Simulation summary

amorphous In-Ga-O with In:Ga = 1:5, Ga atom (bonded to 4 O; 2.32 Å from the defect) at interstitial H (charge +1; as a hydroxyl; nearest metals Ga at 2.3 Å, Ga at 2.5 Å, In at 2.8 Å, Ga at 2.8 Å and In at 3.3 Å) by r²SCAN (remark: such values missed their lab check; a learned potential made the glass; includes a lasting rearrangement of the glass) → C_Q(⁷¹Ga) -16.3 MHz, EFG asymmetry parameter η 0.53
amorphous In-Ga-Zn oxide (In:Ga:Zn = 5:1:6), Ga atom (bonded to 4 O at 1.79 to 1.95 Å), defect-free, quenched sample 6 by HSE06 on r2SCAN geometries (remark: such values missed their lab check; a learned potential made the glass) → C_Q(⁷¹Ga) 22.1 MHz
amorphous phase of In-Ga-Zn-O with 3:2:1 cation stoichiometry, Ga atom (bonded to 4 O at 1.82 to 1.86 Å), pristine structure from quench run 7 by HSE06 on r2SCAN geometries (remark: such values missed their lab check; a learned potential made the glass; the sign means little, as η is near 1) → C_Q(⁷¹Ga) 8.3 MHz
Ga2O3 (amorphous), Ga atom (bonded to 4 O; 2.76 Å from the defect) at an O vacancy with one H 2.1 Å away (charge -1; as H on metal; the missing O was bonded to 3 Ga; the metals nearest to the vacant site are Ga at 1.4 Å, Ga at 1.6 Å, Ga at 2.2 Å, Ga at 3.2 Å and Ga at 3.6 Å) by HSE06 on r2SCAN geometries (remark: such values missed their lab check; a learned potential made the glass; metals trap two of the electrons; the sign means little, as η is near 1) → C_Q(⁷¹Ga) 19.6 MHz
amorphous phase of In-Ga-Zn-O with 1:4:1 cation stoichiometry, Ga atom (bonded to 4 O at 1.83 to 1.93 Å), pristine structure from quench run 4 by r²SCAN (remark: such values missed their lab check; a learned potential made the glass) → C_Q(⁷¹Ga) 17.8 MHz, EFG asymmetry parameter η 0.88
amorphous In-Ga-Zn oxide (In:Ga:Zn = 2:3:1), Ga atom (neighbours O at 1.84, 1.84 and 1.85 Å; H at 1.62 Å; nearest metal Ga at 3.11 Å; 1.62 Å from the defect) at an O vacancy holding one H (charge +1; as H on metal; the missing O was bonded to 1 In and 2 Ga; nearest metals Ga at 1.8 Å, In at 2.2 Å, Ga at 2.5 Å, Ga at 3.4 Å and Ga at 3.8 Å) by r²SCAN (remark: such values missed their lab check; a learned potential made the glass) → C_Q(⁷¹Ga) 8.5 MHz, EFG asymmetry parameter η 0.47
amorphous Ga-Zn-O with Ga:Zn = 1:1, Ga atom (bonded to 4 O at 1.84 to 1.90 Å), pristine structure from quench run 6 by r²SCAN (remark: such values missed their lab check; a learned potential made the glass) → C_Q(⁷¹Ga) -14.8 MHz, EFG asymmetry parameter η 0.85
amorphous phase of In-Ga-Zn-O with 4:1:1 cation stoichiometry, Ga atom (bonded to 4 O; to 5 O without the defect; 2.64 Å from the defect) at interstitial H (charge +1; as a hydroxyl; nearest metals Ga at 2.3 Å, Ga at 2.6 Å, In at 2.7 Å, Zn at 3.2 Å and In at 3.2 Å) by LAK on r2SCAN geometries (remark: such values missed their lab check; a learned potential made the glass) → C_Q(⁷¹Ga) 17.4 MHz
amorphous Ga-Zn-O with Ga:Zn = 1:5, Ga atom (bonded to 4 O; 3.76 Å from the defect) at interstitial H (charge +1; as a hydroxyl; nearest metals Zn at 2.3 Å, Zn at 2.4 Å, Zn at 2.4 Å, Ga at 2.6 Å and Zn at 3.1 Å) by r²SCAN (remark: such values missed their lab check; a learned potential made the glass; includes a lasting rearrangement of the glass) → C_Q(⁷¹Ga) 19.8 MHz, EFG asymmetry parameter η 0.34
amorphous Ga-Zn-O with Ga:Zn = 2:1, Ga atom (bonded to 4 O; 3.73 Å from the defect) at an O vacancy holding two H (charge 0; as two H on metals; the missing O was bonded to 2 Ga and 2 Zn; nearest metals Ga at 2.2 Å, Ga at 2.4 Å, Zn at 2.5 Å, Zn at 2.6 Å and Ga at 3.6 Å) by LAK on r2SCAN geometries (remark: such values missed their lab check; a learned potential made the glass; the sign means little, as η is near 1) → C_Q(⁷¹Ga) 18.4 MHz
amorphous Ga-Zn-O with Ga:Zn = 5:1, Ga atom (bonded to 4 O at 1.81 to 1.88 Å) (the 3rd highest in coupling of 3 such), pristine structure from quench run 5 by r²SCAN (remark: such values missed their lab check; a learned potential made the glass) → C_Q(⁷¹Ga) 16.0 MHz, EFG asymmetry parameter η 0.60
amorphous phase of In-Ga-Zn-O with 1:3:2 cation stoichiometry, Ga atom (bonded to 4 O; 3.55 Å from the defect) at interstitial H (charge +1; as a hydroxyl; nearest metals Zn at 2.2 Å, Zn at 2.4 Å, In at 2.6 Å, Zn at 2.6 Å and Ga at 2.9 Å) by r²SCAN (remark: such values missed their lab check; a learned potential made the glass) → C_Q(⁷¹Ga) -13.4 MHz, EFG asymmetry parameter η 0.89
amorphous In-Ga-O with In:Ga = 2:1, Ga atom (with a share of the trapped electrons; neighbours O at 1.86, 1.91 and 1.98 Å; nearest metal In at 2.62 Å; 2.75 Å from the defect) at an O vacancy holding one H (charge -1; as H on metal; the missing O was bonded to 2 In and 1 Ga; nearest metals In at 1.9 Å, In at 2.0 Å, Ga at 2.8 Å, In at 3.4 Å and In at 3.4 Å) by r²SCAN (remark: such values missed their lab check; a learned potential made the glass; it may ionize in a larger cell; metals trap two of the electrons, and in HSE06 such forms are almost never as stable as charge +1; includes a lasting rearrangement of the glass) → C_Q(⁷¹Ga) 29.9 MHz, EFG asymmetry parameter η 0.59
amorphous In-Ga-O with In:Ga = 3:1, Ga atom (neighbours O at 1.89, 1.89, 1.92 and 2.00 Å; H at 1.81 Å; nearest metal In at 3.11 Å; 1.81 Å from the defect) at an O vacancy holding one H (charge +1; as H on metal; the missing O was bonded to 3 In and 1 Ga; nearest metals Ga at 2.0 Å, In at 2.1 Å, In at 2.2 Å, In at 2.4 Å and In at 3.6 Å) by r²SCAN (remark: such values missed their lab check; a learned potential made the glass) → C_Q(⁷¹Ga) 16.8 MHz, EFG asymmetry parameter η 0.53
amorphous phase of In-Ga-Zn-O with 2:1:3 cation stoichiometry, Ga atom (bonded to 5 O and 1 H; to 5 O without the defect; 1.89 Å from the defect) at interstitial H (charge -1; as H on metal; nearest metals In at 1.8 Å, Ga at 1.9 Å, Zn at 2.5 Å, Zn at 3.2 Å and In at 3.3 Å) by LAK on r2SCAN geometries (remark: such values missed their lab check; a learned potential made the glass; usually not the lowest form at this charge; includes a lasting rearrangement of the glass) → C_Q(⁷¹Ga) -20.0 MHz
amorphous In-Ga-Zn oxide (In:Ga:Zn = 3:1:1), Ga atom (bonded to 4 O; 2.91 Å from the defect) at an O vacancy holding one H (charge +1; as H on metal; the missing O was bonded to 3 In and 1 Zn; nearest metals In at 2.1 Å, In at 2.2 Å, Zn at 2.2 Å, In at 2.4 Å and Ga at 2.9 Å) by HSE06 on r2SCAN geometries (remark: such values missed their lab check; a learned potential made the glass) → C_Q(⁷¹Ga) -13.8 MHz
amorphous In-Ga-Zn oxide (In:Ga:Zn = 1:2:1), Ga atom (bonded to 5 O at 1.88 to 2.04 Å), defect-free, quenched sample 7 by r²SCAN (remark: such values missed their lab check; a learned potential made the glass; the sign means little, as η is near 1) → C_Q(⁷¹Ga) 8.4 MHz, EFG asymmetry parameter η 0.90
amorphous In-Ga-O with In:Ga = 1:1, Ga atom (bonded to 6 O at 1.93 to 2.16 Å), pristine structure from quench run 5 by HSE06 on r2SCAN geometries (remark: such values missed their lab check; a learned potential made the glass) → C_Q(⁷¹Ga) 13.5 MHz
amorphous phase of In-Ga-Zn-O with 2:1:2 cation stoichiometry, Ga atom (bonded to 4 O; to 5 O without the defect; 2.32 Å from the defect) at an O vacancy holding one H (charge +1; as H on metal; the missing O was bonded to 1 Ga and 3 Zn; nearest metals Zn at 2.0 Å, Zn at 2.2 Å, Ga at 2.3 Å, Zn at 2.7 Å and Zn at 3.3 Å) by LAK on r2SCAN geometries (remark: such values missed their lab check; a learned potential made the glass) → C_Q(⁷¹Ga) 35.1 MHz
amorphous phase of In-Ga-Zn-O with 1:1:4 cation stoichiometry, Ga atom (bonded to 4 O; 3.72 Å from the defect) at an O vacancy holding one H (charge +1; as H on metal; the missing O was bonded to 1 Ga and 2 Zn; nearest metals Ga at 1.8 Å, Zn at 2.1 Å, Zn at 2.8 Å, Zn at 3.2 Å and Zn at 3.3 Å) by LAK on r2SCAN geometries (remark: such values missed their lab check; a learned potential made the glass) → C_Q(⁷¹Ga) 19.9 MHz
non-crystalline InGaZnO4 formed by cooling at 3 kelvin per picosecond, Ga atom (bonded to 4 O at 1.81 to 1.88 Å) (the highest in coupling of 3 such), pristine structure from quench run 6 by HSE06 on r2SCAN geometries (remark: such values missed their lab check; a learned potential made the glass) → C_Q(⁷¹Ga) 17.1 MHz
amorphous Ga-Zn oxide (Ga:Zn = 1:2), Ga atom (bonded to 4 O; 3.90 Å from the defect) at an O vacancy holding one H (charge -1; as H on metal; the missing O was bonded to 1 Ga and 2 Zn; nearest metals Zn at 1.3 Å, Zn at 2.0 Å, Ga at 2.7 Å, Ga at 3.2 Å and Ga at 3.4 Å) by LAK on r2SCAN geometries (remark: such values missed their lab check; a learned potential made the glass; metals trap two of the electrons, and in HSE06 such forms are almost never as stable as charge +1) → C_Q(⁷¹Ga) 10.3 MHz
amorphous phase of In-Ga-Zn-O with 1:3:6 cation stoichiometry, Ga atom (bonded to 4 O; 2.81 Å from the defect) at an O vacancy with one H 2.5 Å away (charge -1; as H on metal; the missing O was bonded to 1 Ga and 2 Zn; the metals nearest to the vacant site are Zn at 1.3 Å, Ga at 1.7 Å, Ga at 2.8 Å, Zn at 2.9 Å and Zn at 3.4 Å) by HSE06 on r2SCAN geometries (remark: such values missed their lab check; a learned potential made the glass; metals trap two of the electrons, and in HSE06 such forms are almost never as stable as charge +1) → C_Q(⁷¹Ga) 11.5 MHz
amorphous In-Ga oxide (In:Ga = 1:2), Ga atom (bonded to 5 O; 3.69 Å from the defect) at an O vacancy (charge 0; the missing O was bonded to 2 In and 1 Ga; nearest metals Ga at 1.6 Å, In at 1.7 Å, In at 2.7 Å, In at 2.9 Å and Ga at 3.4 Å) by r²SCAN (remark: such values missed their lab check; a learned potential made the glass; the sign means little, as η is near 1) → C_Q(⁷¹Ga) 23.1 MHz, EFG asymmetry parameter η 0.91